Simulation summary

r2SCAN+D3(BJ) predicts that LiH3N3C3Se3Cl in R3m (at 8 GPa) has a computed bandgap of 0.75 eV.